Computed values

In in place of Si at the interface of β-Si3N4 on Si(111), 1.95×10¹⁴ per cm² | HSE06 (remark: energies inside the insulator are largely the cost of charging the slab; an idealized interface; this method failed its lab check) | energy with respect to the main interfacial site when replacing Si in the silicon interior: 0.84 eV | energy on the substitutional site in the first atomic layer of Si relative to the main interface site: 0.00 eV
interstitial H at the NiSi(010)/Si(001) interface, at a coverage of 1.69 × 10¹⁴ atoms cm⁻² | HSE06 (remark: another sort of site lies lower; this method puts another site lower; an idealized interface; the same calculation in r2SCAN failed its lab check) | relative energy of an interstitial in bulk silicon (main interface site as zero): 1.29 eV | energy change on moving from the main interface site to an interstitial site in the interface: -0.06 eV | ΔE vs. main interface site (Si site, NiSi atomic layer 1): -0.40 eV | energy of an interstitial in NiSi away from the interface, relative to the main interface site: 0.54 eV